Computed values

CCCC(ads) → 2 C2(ads) on PtSi(011) (Si termination, cell axes b < a < c) by optB88-vdW//rev-vdW-DF2 (remark: the same calculation in rev-vdW-DF2 missed its lab check) → activation barrier from the adsorbed reactant 3.19 eV
amorphous InZnO_x (In/Zn = 1/2), O atom (bonded to 2 In and 2 Zn; 3.39 Å from the defect) at interstitial H (charge -1; as H on metal; nearest metals Zn at 1.7 Å, Zn at 1.8 Å, In at 2.1 Å, Zn at 3.1 Å and Zn at 3.7 Å) by HSE06 on r2SCAN geometries (remark: such values missed their lab check; a learned potential made the glass; usually not the lowest form at this charge; the sign means little, as η is near 1) → quadrupole coupling C_Q of ¹⁷O -3.97 MHz
amorphous InGaZnO4 generated with a cooling rate of 270 K/ps, In atom (bonded to 4 O and 1 H; to 6 O without the defect; 1.92 Å from the defect) at an O vacancy holding one H (charge -1; as H on metal; the missing O was bonded to 1 In, 1 Ga and 2 Zn; nearest metals Zn at 1.7 Å, Zn at 1.8 Å, Ga at 1.8 Å, In at 2.6 Å and Zn at 3.3 Å) by LAK on r2SCAN geometries (remark: such values missed their lab check, which had only other elements; a learned potential made the glass; it may ionize in a larger cell; metals trap two of the electrons, and in HSE06 such forms are almost never as stable as charge +1) → quadrupole coupling C_Q of ¹¹⁵In 210 MHz
amorphous InGaZnO_x (In/Ga/Zn molar ratio 2/1/2), Ga atom (neighbours O at 1.81, 1.82, 1.86 and 1.91 Å; nearest metal Ga at 3.20 Å), quenched sample no. 1, free of defects by HSE06 ΔSCF on r2SCAN geometries (remark: not checked against measurements; a learned potential made the glass) → core-level Ga 2p binding-energy shift (relative to its element's mean in the defect-free film) 0.30 eV
W_Ga with added H near the a-SiO2/a-InGaZnO4 interface, z = 2.7 Å into amorphous InGaZnO4, with z = 0 at interface 1 by TASK (remark: one site in one model; the glass itself may hold the carrier; the passivant doesn't stay bonded at the defect; includes a wider rearrangement of the stack; an unsure charge correction; its depth differs with its charge; the same calculation in HSE06 missed its lab check) → transition level above valence band of amorphous InGaZnO4 (+4/+1) 2.16 eV
perovskite phase of CaTiO3, P-1 film in (110) orientation, strained 0% along both in-plane directions by DD-PBE0 on r2SCAN+rVV10 geometries (remark: not checked against measurements) → calculated band gap 3.8 eV
fluorinated rutile GeO2(110), with 5.6 terminal F and 5.6 bridging F per nm², etch step *GeF2 + HF(g) → *GeF2-F + H (on 1 O) (HF splitting its H-F bond), at a site with one Ge that starts bonded to O at 1.84, O at 1.84, O at 1.86, O at 1.86, F at 1.92 and F at 1.92 Å, 1.07 nm² cell by RPBE//r2SCAN+rVV10 (remark: not checked against measurements; other bonds change too; sensitive to the slab's thickness) → activation barrier (from the adsorbed state) 2.47 eV, transition-state energy (relative to the separated reactants) 2.46 eV
AuLi3 (space group Fm-3m), r2SCAN-relaxed structure by r2SCAN with spin–orbit coupling + Boltzmann transport with a constant mean free path (remark: the same calculation in r2SCAN missed its lab check; the lattice has imaginary phonons at 295 K in one or more functionals; the mean Hall coefficient's sign depends on the scattering that is assumed) → apparent carrier density from the size of the mean Hall coefficient at 295 K 14.7 ×10²² cm⁻³, Hall mobility at 295 K per nm of mean free path 0.328 cm²/(V s)
Co(CO)3(NO) on an unpassivated Si(100) wafer surface, p(2×2) with buckled dimers, undissociated, 0.85 molecules/nm² by r2SCAN+rVV10 (remark: this method missed its lab check) → adsorption energy (negative if bound) -2.54 eV
amorphous In-Ga-Zn oxide (In:Ga:Zn = 2:1:1), In atom (bonded to 6 O; 3.38 Å from the defect) at interstitial H (charge -1; as H on metal; nearest metals Zn at 1.6 Å, In at 1.8 Å, In at 3.2 Å, In at 3.4 Å and Ga at 3.5 Å) by r²SCAN (remark: such values missed their lab check, which had only other elements; a learned potential made the glass; usually not the lowest form at this charge; includes a lasting rearrangement of the glass; the sign means little, as η is near 1) → quadrupole coupling C_Q of ¹¹⁵In 211 MHz, field-gradient asymmetry η 0.90
an isolated pair of neutral Hf atoms, lowest electronic state found, relative to the separate atoms by scalar-relativistic ωB97M-V (remark: not checked against measurements; lacks spin-orbit coupling, which matters here) → interaction energy (1.8 Å apart) 4.546 eV, interaction energy (2 Å apart) 0.327 eV, interaction energy (2.2 Å apart) -1.174 eV
Mo(110), with half a layer of O in threefold hollows (2×1), surface O atom (bonded to 3 Mo, and to Ti of the adsorbate; 0.1 Å above the adsorbate-free surface's top heavy atom; one of 2 alike) beside the adsorbed product of the step Ti(NMe2)4 → Ti(NMe2)3* + NMe2*, coverage 0.89 per nm² by PBEsol ΔSCF on r2SCAN+rVV10 geometries (remark: its lab check passed, but had no case like this; the product may have lower forms) → core-level O 1s binding energy (from the Fermi level, calibrated to one measured line) 530.94 eV
amorphous InGaZnO_x (In/Ga/Zn molar ratio 2/3/1), Ga atom (neighbours O at 1.84, 1.86 and 1.92 Å; nearest metal In at 2.90 Å; 1.9 Å from the defect) with the most spin in its sphere at an O vacancy holding one H (charge 0; as H on metal; the missing O was bonded to 1 In and 2 Ga; nearest metals In at 1.8 Å, Ga at 1.9 Å, Ga at 2.4 Å, Zn at 2.8 Å and In at 3.0 Å) by r²SCAN (remark: a learned potential made the glass; this form is never the stable one in HSE06) → net s spin on the atom (in its PAW sphere) 0.082 electrons, net p spin on the atom (in its PAW sphere) 0.083 electrons, net d spin on the atom (in its PAW sphere) 0.007 electrons
dried amorphous SiO2, with strained, exposed Si and 1.4 free OH per nm², surface Si atom (bonded to 3 O, and to Cl of the adsorbate; 1.5 Å below the adsorbate-free surface's top heavy atom) beside reacted Si(nPr)Cl3 (split into C3H7Cl2Si (on O) and Cl (on Si)), coverage 0.69 per nm² by r2SCAN+rVV10 (remark: one small patch, and a learned potential made the glass; the surface is metastable, as it has a lower form; other products may be lower) → shortest bond length Si-O 1.61 Å, longest bond length Si-O 1.62 Å, bond length Si-Cl (to the adsorbate) 2.04 Å
C2H4(ads) → 2 CH2(ads) on NiAl(110) with Al/Ni termination by rev-vdW-DF2 (remark: this method missed its lab check) → activation barrier from the adsorbed reactant 1.31 eV, energy of the transition state relative to the gas-phase reactant 0.82 eV
the reaction CH3N(CH2)NH2* → CH3N(CH)NH2* + H* on Ru(0001) by RPBE//rev-vdW-DF2 (remark: not checked against measurements) → reaction energy (each species adsorbed separately) -0.09 eV